First-principles data

| Compound | Case | Theory | Remark | Result |
|---|---|---|---|---|
| amorphous Si3N4 slab bearing 4.3 NH2 and 4.3 NH per square nanometer of surface | band of the rock of NH2 bonded to Si (the lower in wavenumber of 2 such; one mode per cell) at the reacting site after the step N-H* + HfCl4 → N-HfCl3* + HCl, 1.2 nm² cell | PBEsol | not checked against measurements; one small patch, and a learned potential made the glass; the product may have lower forms; rough, from few k-points | IR intensity per cell summed over both in-plane directions 34 km/mol |
| aqueous cleavage of the In-O bond of In(OH)2(H2O)-OGa(OH)2(H2O) (a cluster model of an oxide of In, Ga, Zn or Sn, such as IGZO or ITO) by H2O2 (keeping its O-O bond) | 3 further explicit waters, etchant at 1 mol/L, a path on which the metal first binds the new group | ωB97M-V/C-PCM//B3LYP-D4 | this method missed its lab check; includes the metal's uptake of water; the metal may hold too few waters; forms with a further bridge, which can be much lower, were left out | Gibbs free energy of association of the separated reactants into the reactant complex at 25 °C -66.1 kJ mol⁻¹; Gibbs free energy of TS3 (In-O bond cleavage) relative to the separated reactants at 25 °C -29.3 kJ mol⁻¹ |
| amorphous ternary oxide containing indium and gallium in a mole ratio of 1 to 5 | Ga atom (bonded to 5 O; 3.48 Å from the defect) at interstitial H (charge -1; as H on metal; nearest metals Ga at 1.6 Å, In at 2.1 Å, Ga at 3.0 Å, Ga at 3.0 Å and Ga at 3.3 Å) | r2SCAN | such values missed their lab check; a learned potential made the glass; usually not the lowest form at this charge | ⁷¹Ga NMR quadrupolar coupling parameter C_Q -15.4 MHz; EFG tensor asymmetry 0.44 |
| pre-reactive complex in the gas-phase reaction of AlH(CH3)2 with CH3CH(CH3)OH forming Al(CH3CH(CH3)O)(CH3)2 and H2 | singlet | ωB97X-D3(BJ) | - | Al-H internuclear distance for the bond broken in going from reactants to products 1.61 angstrom; Mayer bond order for the aluminum–hydrogen bond that undergoes cleavage in the reaction 0.94; H-O internuclear distance for the bond broken in going from reactants to products 0.97 angstrom; Mayer bond order for the hydrogen–oxygen bond that undergoes cleavage in the reaction 0.94; Al–O distance (bond formed in the reaction) 1.99 angstrom; Mayer bond order of the Al–O bond formed in the reaction 0.42 |